First-principles data

CaZrGa2Pb2 (Amm2) by GGA-PBEsol (remark: doubtful: it includes the strain energy of another functional's geometry) -> formation energy -0.26 eV/atom
Mg4HfTiO8 (C2/m) by HSE06+D3(BJ) -> computed lowest direct bandgap 4.701 eV
YScAlN3 (Imm2) by BLYP -> computed lowest direct bandgap 1.352 eV
Co3NiTi2 (Amm2) by EAM (force field) -> G_VRH 46.75 GPa, Young's modulus (Voigt–Reuss–Hill average) 126.4 GPa, VRH Poisson's ratio 0.352, polycrystalline longitudinal elastic wave velocity vl 5.400 km s⁻¹, transverse sound velocity vt of the polycrystalline aggregate 2.582 km s⁻¹, θD^el 367.0 K